Simulation summary

With r2SCAN meta-GGA, we obtain for In4MgSn [C2/c] a 5s-projected electron count per In site in the occupied bands of 1.3, a mean energy of the filled indium 5s states measured from the Fermi level of -4.87 eV, a 5p-projected electron count per In site in the occupied bands of 1.9, a mean energy of the filled indium 5p states measured from the Fermi level of -3.49 eV, a 5s-projected electron count per Sn site in the occupied bands of 1.6 and a mean energy of the filled tin 5s states measured from the Fermi level of -6.78 eV.
With r²SCAN+rVV10, we obtain for C9H7Mo2N7O6 [P-1] a 2p-projected electron count per N site in the occupied bands of 3.2, a mean energy of the filled nitrogen 2p states measured from the valence band edge of -4.71 eV, a 1s-projected electron count per H site in the occupied bands of 0.6 and a mean energy of the filled hydrogen 1s states measured from the valence band edge of -6.48 eV.
Calculations on LiNiInF6 [P42nm] with r²SCAN+U yield a 2p-projected electron count per F site in the occupied bands of 5.7 and a mean energy of the filled fluorine 2p states measured from the valence band edge of -2.64 eV.
With r²SCAN+rVV10, we obtain for C11H10BrN3O [P-1] a 2p-projected electron count per N site in the occupied bands of 3.1, a mean energy of the filled nitrogen 2p states measured from the valence band edge of -4.42 eV, a 4p-projected electron count per Br site in the occupied bands of 5.0 and a mean energy of the filled bromine 4p states measured from the valence band edge of -2.02 eV.
With r2SCAN meta-GGA, we obtain for ZrOF2 [Pnna] a 4d-projected electron count per Zr site in the occupied bands of 1.6, a mean energy of the filled zirconium 4d states measured from the valence band edge of -2.99 eV, a 2p-projected electron count per O site in the occupied bands of 4.8, a mean energy of the filled oxygen 2p states measured from the valence band edge of -1.25 eV, a 2p-projected electron count per F site in the occupied bands of 5.6 and a mean energy of the filled fluorine 2p states measured from the valence band edge of -3.37 eV.
Calculations on InNb12Pd3 [Pmmm] with r2SCAN meta-GGA yield a 4d-projected electron count per Nb site in the occupied bands of 4.2, a mean energy of the filled niobium 4d states measured from the Fermi level of -2.07 eV, a 4d-projected electron count per Pd site in the occupied bands of 9.0, a mean energy of the filled palladium 4d states measured from the Fermi level of -4.01 eV, a 5s-projected electron count per In site in the occupied bands of 1.0 and a mean energy of the filled indium 5s states measured from the Fermi level of -6.76 eV.
Calculations on Ca3Ga2Rh [Pnma] with r2SCAN meta-GGA yield a 4d-projected electron count per Rh site in the occupied bands of 8.7, a mean energy of the filled rhodium 4d states measured from the Fermi level of -2.39 eV, a 4s-projected electron count per Ga site in the occupied bands of 1.6, a mean energy of the filled gallium 4s states measured from the Fermi level of -6.19 eV, a 4p-projected electron count per Ga site in the occupied bands of 2.8 and a mean energy of the filled gallium 4p states measured from the Fermi level of -1.73 eV.
With r2SCAN meta-GGA, we obtain for IrLaO6Pd [P-31c] a 5d-projected electron count per Ir site in the occupied bands of 6.3, a mean energy of the filled iridium 5d states measured from the valence band edge of -4.45 eV, a 2p-projected electron count per O site in the occupied bands of 4.8 and a mean energy of the filled oxygen 2p states measured from the valence band edge of -3.89 eV.
Calculations on Mg3PdPt2Ga3 [P-62m] with r2SCAN meta-GGA yield a 4p-projected electron count per Ga site in the occupied bands of 2.5 and a mean energy of the filled gallium 4p states measured from the Fermi level of -3.39 eV.
Calculations on La10NiSi5 [Fmm2] with r2SCAN meta-GGA yield a 5d-projected electron count per La site in the occupied bands of 2.2, a mean energy of the filled lanthanum 5d states measured from the Fermi level of -1.57 eV, a 4f-projected electron count per La site in the occupied bands of 0.1, a mean energy of the filled lanthanum 4f states measured from the Fermi level of -1.27 eV, a 3d-projected electron count per Ni site in the occupied bands of 8.8 and a mean energy of the filled nickel 3d states measured from the Fermi level of -2.03 eV.
Calculations on AcRhSnO6 [P-31c] with r2SCAN meta-GGA yield a 4d-projected electron count per Rh site in the occupied bands of 6.6, a mean energy of the filled rhodium 4d states measured from the Fermi level of -4.24 eV, a 6d-projected electron count per Ac site in the occupied bands of 0.9, a mean energy of the filled actinium 6d states measured from the Fermi level of -3.46 eV, a 5f-projected electron count per Ac site in the occupied bands of 0.4 and a mean energy of the filled actinium 5f states measured from the Fermi level of -2.93 eV.
With r2SCAN meta-GGA, we obtain for Co2FeIr9 [P4/mmm] a 3d-projected electron count per Fe site in the occupied bands of 6.5, a mean energy of the filled iron 3d states measured from the Fermi level of -3.67 eV, a 3d-projected electron count per Co site in the occupied bands of 7.6, a mean energy of the filled cobalt 3d states measured from the Fermi level of -2.95 eV, a 5d-projected electron count per Ir site in the occupied bands of 7.9 and a mean energy of the filled iridium 5d states measured from the Fermi level of -3.61 eV.